Within HSE06 (relaxed in HSE06), interstitial hydrogen in low-density amorphous InGaZnO₄ (5.24 g/cm³) (averaged over samples, EF at the CBM, relative to ½H₂) (remark: a learned potential made the glass; the activation energy is too high, to judge by measurements) is found to have a lowest formation energy plus long-range migration barrier (charge +1) of 0.38 eV.
Within HSE06 (relaxed in HSE06), H at an interstitial site in amorphous In-W oxide (In:W = 14:1 at. ratio) (156-atom model no. 5, EF = E_CBM, chemical potential from ½H₂) (remark: a learned potential made the glass; the activation energy is too high, to judge by measurements on In-Ga-Zn oxides) is found to have a lowest formation energy plus long-range migration barrier (charge +1) of -0.11 eV.